{"compound": "Ca5In2As6", "space_group": "Pbam", "method": "r²SCAN", "energy of formation [eV per atom]": -1.11}
{"compound": "BaAg2GeS4", "space_group": "I222", "system": "without spin polarization", "method": "r²SCAN+rVV10", "energy of formation [eV per atom]": -0.94}
{"compound": "HgO", "space_group": "P3221", "method": "r²SCAN+rVV10", "energy of formation [eV per atom]": -0.45, "experiment": "formation enthalpy = -89.54 kJ/mol, or -0.464 eV/atom (red hexagonal)"}
{"compound": "beta-CrPO4", "space_group": "Cmcm", "method": "r²SCAN+U+rVV10", "energy of formation [eV per atom]": -2.46}
{"compound": "Zr36F", "space_group": "P-6m2", "system": "without spin polarization", "method": "r²SCAN", "energy of formation [eV per atom]": -0.09}
{"compound": "PrSc24In7S48", "space_group": "R3", "method": "r²SCANh", "energy of formation [eV per atom]": -1.89}
{"compound": "GeS", "space_group": "Cmcm", "method": "r²SCAN+D4", "energy of formation [eV per atom]": -0.28, "experiment": "GeS (Pnma): formation enthalpy = -69 kJ/mol, or -0.358 eV/atom (298 K)"}
{"compound": "Nd3Zn4Si4", "space_group": "Immm", "method": "revTPSS", "energy of formation [eV per atom]": -0.63}
{"compound": "Na2S2O7", "space_group": "P-1", "method": "r²SCAN", "energy of formation [eV per atom]": -1.75, "experiment": "formation enthalpy = -1925.1 kJ/mol (298 K)"}
{"compound": "LiScSb", "space_group": "P4/nmm", "method": "r²SCAN+rVV10", "energy of formation [eV per atom]": -0.70}
{"compound": "VSbO5", "space_group": "P212121", "method": "r²SCAN+U", "energy of formation [eV per atom]": -1.94}
{"compound": "YAg6Si2", "space_group": "P4/mmm", "method": "r²SCAN", "energy of formation [eV per atom]": -0.20}
{"compound": "HfSnS3", "space_group": "Pnma", "method": "r²SCAN+rVV10", "energy of formation [eV per atom]": -1.30}
{"compound": "In2SnTe", "space_group": "P-4m2", "method": "r²SCAN", "energy of formation [eV per atom]": -0.22}
{"compound": "Nb2GaC MAX phase", "space_group": "P63/mmc", "method": "r²SCAN+rVV10", "energy of formation [eV per atom]": -0.62}
{"compound": "NaAg3HfS4", "space_group": "P-43m", "method": "r²SCAN", "energy of formation [eV per atom]": -0.88}
{"compound": "GdPdIn", "space_group": "P-62m", "method": "r²SCAN", "energy of formation [eV per atom]": -0.86}
{"compound": "α-Zn3V2O8", "method": "r²SCAN", "energy of formation [eV per atom]": -2.16}
{"compound": "Mn24SnSi7O32F16", "space_group": "Cm", "method": "r²SCAN+U", "energy of formation [eV per atom]": -2.61}
{"compound": "Cu2HgSnSe3S", "space_group": "Cm", "method": "r²SCAN+rVV10", "energy of formation [eV per atom]": -0.34}
{"compound": "Ba2Mg2MnF10", "space_group": "C2/m", "method": "r²SCAN+U", "energy of formation [eV per atom]": -3.82}
{"compound": "Sr2NiWO6", "space_group": "I4/m", "method": "r²SCAN+U", "energy of formation [eV per atom]": -2.63}
{"compound": "La2UTe4", "space_group": "I-42d", "method": "r²SCAN+rVV10", "energy of formation [eV per atom]": -1.58}
{"compound": "Ag2HgSe2", "space_group": "C2/m", "method": "optB86b-vdW", "energy of formation [eV per atom]": -0.07}